formula	space group	method	conduction-band effective mass [mₑ]
trigonal CrErO6Te	#163	r²SCAN+U	0.87
hexagonal B3H27N5Y	#173	r²SCAN+rVV10	6.70
tetragonal Cs2F7Mg2Tl	#139	r2SCAN meta-GGA	0.74
triclinic As2Co2O8Sr	#2	r²SCAN+U	0.50
Cs4KF5	I4/m	r2SCAN meta-GGA	0.45
LiBa3US6	R-3c	r²SCAN+rVV10	4.00
Na2SrAg2Sb2	R-3m	r²SCAN+rVV10	0.33
monoclinic Br2Cl4HfTl2	#12	r²SCAN+rVV10	2.00
CsCuTeBr6	C2	r²SCAN+rVV10	5.70
triclinic CoPaTe2	#1	r²SCAN+rVV10	1.20
monoclinic MgO6Si2V	#15	r²SCAN+U	0.47
GaGe2NaO6 pyroxene	-	r2SCAN meta-GGA	0.35